* SiH4 on AlN(10-10) with every top Al capped by one NH2 and every top N capped by one H, molecular adsorbate, areal density 1.08 nm⁻²: r2SCAN+rVV10 (remark: not checked against measurements) E_ads (negative for stable adsorption) -0.26 eV
* Ta(NMe2)5 adsorbed on hydroxylated monoclinic ZrO2(-111), with 4.5 bridging OH per nm², molecular adsorbate, areal density 0.75 nm⁻²: ωB97M-V//r2SCAN+rVV10 (remark: not checked against measurements; at best metastable, as a reacted form is lower in r2SCAN+rVV10; a bond of the surface opens) E_ads (negative for stable adsorption) -1.56 eV
* Ni(Me-amd)2 adsorbed on Ni/Si-terminated NiSi(111) precovered with 2.6 Si per nm², 1.54 nm² cell, Me-amd: N,N'-dimethylacetamidinate: r2SCAN+rVV10//rev-vdW-DF2 (remark: the same calculation in rev-vdW-DF2 missed its lab check on clean surfaces; the surface itself rearranges) adsorption energy (negative values indicate binding) -3.94 eV, weakening of adsorption relative to the clean surface (positive if weaker) 1.39 eV
* NiCp2 adsorbed on hydroxylated anatase TiO2(001), with 4.7 terminal OH per nm², molecular adsorbate, areal density 0.78 nm⁻²: RPBE-D3//r2SCAN+rVV10 (remark: not checked against measurements; the gap nearly closes, so it's sensitive to the cell and method; the real surface's reconstruction is left out) E_ads (negative for stable adsorption) -0.84 eV